Calculated properties

## InGaZnO4 (amorphous, quench rate = 3 K/ps), Zn atom (neighbours O at 1.86, 1.87 and 2.05 Å; nearest metal Ga at 2.89 Å; 2.34 Å from the defect) at an O vacancy (charge +1; the missing O was bonded to 1 In, 1 Ga and 2 Zn; nearest metals In at 1.7 Å, Ga at 2.0 Å, Zn at 2.3 Å, Zn at 2.6 Å and Ga at 3.5 Å)
HSE06 on r2SCAN geometries results
remark: not checked against measurements; a learned potential made the glass; the isotropic part lacks core polarization; this form is never the stable one in HSE06
isotropic HFCC of ⁶⁷Zn: -1.2 MHz
⁶⁷Zn hyperfine tensor eigenvalue closest to zero: 0.9 MHz
principal ⁶⁷Zn hyperfine coupling constant of intermediate magnitude: -1.8 MHz
⁶⁷Zn HFC tensor principal value of greatest magnitude: -2.6 MHz

## polar orthorhombic (Pca21) ZrO2 with Ti on 6.25% of the cation sites, (111) film, -1% biaxial strain, one Zr30Ti2O64 SQS, lowest-barrier unconstrained switching path found, 32 f.u.
r2SCAN+rVV10 results
remark: not checked against measurements
energy barrier for polarization reversal: 28.2 meV per formula unit

## Mo3Al in Pm-3n, one F atom captured by the Al monovacancy
r2SCAN+rVV10 on rescaled r2SCAN geometries results
remark: not checked against measurements
common logarithm of the vacancy content per matrix atom that puts half of the F in F–vacancy complexes at 100 °C: -37.0
common logarithm of the vacancy content per matrix atom that puts half of the F in F–vacancy complexes at 400 °C: -20.9
common logarithm of the vacancy content per matrix atom that puts half of the F in F–vacancy complexes at 800 °C: -13.5

## F on O's site in amorphous In-Ga-Zn oxide (In:Ga:Zn = 1:4:1), at an O site originally bonded to Ga at 1.81 Å, Ga at 1.91 Å, In at 2.12 Å, Fermi level at the conduction band minimum, against ½F2 and ½O2
DD-PBE0 results
remark: a learned potential made the glass; not checked against measurements; one site in one model
charged-state formation energy (q = +1): -0.46 eV
charged-state formation energy (q = -1): 0.34 eV